Calculated properties

r²SCAN+rVV10 gives Ge1 Sc1 V1 (I4/mmm) a net magnetization of 0.00 Bohr magnetons per atom.

r²SCAN+rVV10 predicts that Ni1 Pt2 Te2 (C2/c) has a net magnetization of 0.00 Bohr magnetons per atom.

r2SCAN predicts that O56 Ta1 Ti8 V15 (R3) has a net magnetization of 0.00 Bohr magnetons per atom.

r2SCAN gives Ba2 Cu1 Si1 (R3m) a net magnetization of 0.00 Bohr magnetons per atom.

r2SCAN predicts that Ir6 La2 O19 Th2 (C2) (remark: the magnetic order is undecided) has a net magnetization of 0.21 Bohr magnetons per atom.

revTPSS predicts that La5 Sb3 (P63/mcm) has a net magnetization of 0.00 Bohr magnetons per atom.

r²SCAN+U predicts that BaTi6O12 (I4/m) (remark: the magnetic order is undecided) has a net magnetization of 0.11 Bohr magnetons per atom.

r2SCAN gives C2 Si1 V4 (Cmcm) a net magnetization of 0.00 Bohr magnetons per atom.

r²SCANh gives Bi16 O40 Sn1 Zr7 (Cm) a net magnetization of 0.00 Bohr magnetons per atom.

HSE06 gives Ca2GaSbN4 (Pmn21) a net magnetization of 0.00 Bohr magnetons per atom.

HSEsol predicts that Ca5Pb2VBr16 (Cm) (remark: the magnetic order is undecided) has a net magnetization of 0.12 Bohr magnetons per atom.

r2SCAN predicts that In1 La3 O6 (Cmc21) has a net magnetization of 0.00 Bohr magnetons per atom.